Calculated properties

Crystal; Space group; Method; Result; measured
InAlN2; Pna21; r²SCAN+rVV10; "density ρ 5.57 g/cm3; energy above the convex hull of competing phases 10 meV per atom; E_coh 4.90 eV/atom"; -
Gd2Mo2O7; Fd-3m; DFT-r2SCAN; "density ρ 7.41 g/cm3; energy above the convex hull of competing phases 42 meV per atom; E_coh 6.40 eV/atom; DOS at E_F 0.22 per eV per atom"; -
NbMn₂S₆; R3̄; r²SCAN+rVV10; "density ρ 3.93 g/cm3; energy above the convex hull of competing phases 74 meV per atom; E_coh 4.45 eV/atom; DOS at E_F 0.35 per eV per atom"; -
HgCd2Te3; Cc; r²SCAN+rVV10; "density ρ 6.46 g/cm3; energy above the convex hull of competing phases 4 meV per atom; E_coh 2.21 eV/atom"; -
V₆NbBiSr₄O₂₂; P1; DFT-r2SCAN; "density ρ 4.57 g/cm3; energy above the convex hull of competing phases 45 meV per atom; E_coh 5.92 eV/atom"; -
Au₃RbSe₂; P3̄m1; r²SCAN+rVV10; "density ρ 8.30 g/cm3; energy above the convex hull of competing phases 24 meV per atom; E_coh 3.38 eV/atom"; -
Tl₂GeSe₃; P1̄; DFT-r2SCAN; "density ρ 6.51 g/cm3; energy above the convex hull of competing phases -2 meV per atom; E_coh 3.06 eV/atom"; density 6.81 g/cm³ (triclinic, X-ray density)
RuY₃O₇; C222₁; DFT-r2SCAN; "density ρ 5.61 g/cm3; energy above the convex hull of competing phases -9 meV per atom; E_coh 6.55 eV/atom"; -
SnZnK₂Te₄; I4̄2m; r²SCAN+rVV10; "density ρ 4.93 g/cm3; energy above the convex hull of competing phases -8 meV per atom; E_coh 2.90 eV/atom"; -
Cd2ZnSe2S; Cmc21; r²SCAN+rVV10; "density ρ 5.31 g/cm3; energy above the convex hull of competing phases 22 meV per atom; E_coh 2.92 eV/atom"; -
orthorhombic Ba₂SiO₄; Pnma; DFT-r2SCAN; "density ρ 5.44 g/cm3; energy above the convex hull of competing phases -76 meV per atom; E_coh 6.14 eV/atom"; density 5.4 g/cm³
double perovskite ZnCa₂TeO₆; -; DFT-r2SCAN; "density ρ 5.22 g/cm3; energy above the convex hull of competing phases 35 meV per atom; E_coh 4.73 eV/atom"; -
NdRbTe₄; P4/nbm; r²SCAN+rVV10; "density ρ 5.65 g/cm3; energy above the convex hull of competing phases -1 meV per atom"; -
CuC₂S₂O₆F₆; P1̄; r²SCAN+U+rVV10; "density ρ 2.89 g/cm3; energy above the convex hull of competing phases 129 meV per atom"; -
ScTiN2; R-3m; DFT-r2SCAN; "density ρ 4.88 g/cm3; energy above the convex hull of competing phases -1 meV per atom; E_coh 6.63 eV/atom; DOS at E_F 0.33 per eV per atom"; -
AlB2-type YB₂; -; DFT-r2SCAN; "density ρ 5.04 g/cm3; energy above the convex hull of competing phases -5 meV per atom; E_coh 6.13 eV/atom; DOS at E_F 0.28 per eV per atom"; density 5.07 g/cm³ (AlB2 type, X-ray density)